At the r²SCAN+rVV10 level, OH/H-terminated GaN(10-10) (OH on every top Ga, H on every top N) with 2.0 HF nm⁻² adsorbed (simulation cell with a 0.99 nm² cross-section parallel to the surface) (remark: a rebuilt layer, which a real surface needn't reach) shows a shift of the vacuum level from the unmodified surface, relative to the potential deep in the slab of -0.39 eV. At the r²SCAN+rVV10 level, initially bare diamond(100), with symmetric dimers (2×1), after adsorbing 1.0 HF per nm² (simulation cell with a 1.01 nm² cross-section parallel to the surface) (remark: r2SCAN+rVV10's magnetism here may be an artefact; this method missed its lab check on level shifts) shows a shift of the vacuum level from the unmodified surface, relative to the potential deep in the slab of -0.05 eV.